Computed values

Formula; System; Theory; Remark; Proposed-path barrier height above the adsorbed initial state [eV]
bond-breaking step MoO2Cl2* → MoO2Cl* + Cl* on oxygen-precovered molybdenum (110), 10.7 O nm⁻²; slab area 1.12 × 10⁻¹⁴ cm² per cell; r2SCAN+rVV10//rev-vdW-DF2; "the same calculation in rev-vdW-DF2 missed its lab check on clean surfaces' barriers; the layer rearranges into a higher form than its reference, and a lower one may exist; an adsorbed state may be short-lived; it may split as it lands; the layer has a lower arrangement that the search missed; the barrier may be far too high, as the path may not begin at the reactant's lowest pose; no saddle was found on the path"; 1.06